First-principles data

| Formula | System | Theory | Remark | Result |
|---|---|---|---|---|
| one Fe adatom at the A step of Au(111), the step with a square microfacet | - | r2SCAN+rVV10 | this method missed its lab check on metal adatoms; one such structure, met by chance | adsorption energy from the free atom, once it has entered or rearranged the surface -4.027 eV |
| polar o-HfO<sub>2</sub> co-doped on the cation sublattice with Al (6.25%) and W (3.12%) | stress-free, one quasi-random Hf29Al2WO64 cell, uniform polarization reversal with the polar and spacer layers swapping roles | DFT-LDA | not checked against measurements | switching barrier 89.2 meV per formula unit; energy of the reversed state relative to the start, with the dopants left in place 10.3 meV per formula unit; spontaneous polarization (half the charge switched along c) 52.3 μC/cm² |